DFT results

According to r2SCAN, Zr-doped Σ3 (111)[11̄0] symmetric tilt grain boundary of fcc Cu (one solute atom per 0.66 nm²) (remark: this method missed its lab check) has an impurity segregation energy from substitutional solution in bulk copper, energetically most favourable site (negative if bound) of 0.05 eV. According to RPBE, Ti at the Cu(111)/TiN(111) coincidence interface with N-terminated TiN (one solute atom per 0.66 nm², matched at 4:3 surface cells, rotated by 30°, TiN strained by -2.4% and -2.4%) (remark: not checked against measurements; an idealized interface, with no sites tried inside the TiN; the two sides sheared, so it depends on the coverage) has an impurity segregation energy from substitutional solution in bulk copper, energetically most favourable site (negative if bound) of -2.73 eV.